{"formula": "Co5Al6", "sg": "Immm", "case": "+1.6% uniaxial strain along [100], other dimensions held", "xc": "MEAM (force field)", "energy relative to the unstrained structure [meV per atom]": 2.852, "uniaxial stress (tension positive) [GPa]": 4.477}
{"formula": "Co2NiAl3", "sg": "P3m1", "xc": "PBEsol", "net magnetic moment μ [μB per atom]": 0.53}
{"formula": "CuInSb", "sg": "No. 107", "case": "at the lattice parameters of AgInSb", "xc": "HSE03", "remark": "doubtful", "average electron speed at the Fermi level [10⁵ m/s]": 10.14}
{"formula": "C20H24N4O10", "sg": "No. 2", "xc": "HSE06+D3", "remark": "doubtful", "electron band mass [mₑ]": 5.22}
{"formula": "C8H10N14O4", "sg": "No. 2", "case": "(001)-plane biaxial strain: +1%", "xc": "r2SCAN+D4", "calculated minimum direct energy gap [eV]": 2.385}
{"formula": "Sc3AlO", "sg": "Pm-3m", "case": "-1.5% biaxial strain in the (111) plane", "xc": "r2SCAN", "unit-cell edge length a [angstrom]": 4.350, "D_calc [g/cm^3]": 3.588, "⟨dNN⟩ [angstrom]": 2.350, "shortest O–X distance (X in the first shell) [angstrom]": 2.175, "longest O–X distance (X = first-shell neighbor) [angstrom]": 2.175, "strain perpendicular to the (111) plane [%]": 0.907}
{"formula": "magnesium carbodiimide (MgCN2)", "sg": "No. 166", "case": "(11-20) plane strained biaxially by -1.5%, remaining dimensions unchanged", "xc": "LDA", "remark": "doubtful", "electron band mass [mₑ]": 0.93}
{"formula": "B2 TiCu", "xc": "EAM (force field)", "remark": "without LO-TO splitting", "maximum zone-center phonon frequency (no LO-TO splitting) [cm⁻¹]": 253}
{"formula": "LiZrCoPb", "sg": "No. 216", "xc": "HSE12", "calculated bandgap [eV]": 1.59}
{"formula": "RhCu2Al4", "sg": "Cmmm", "xc": "r2SCAN", "atomic volume [Å3/atom]": 14.2}
{"formula": "BaGdO6I", "sg": "P312", "xc": "LC-ωPBE", "highest spin magnetic moment among all atomic sites [Bohr magnetons]": 6.804}
{"formula": "ordered AlTe0.5Se0.25S0.25", "sg": "No. 160", "xc": "B1WC", "calculated minimum direct energy gap [eV]": 2.199}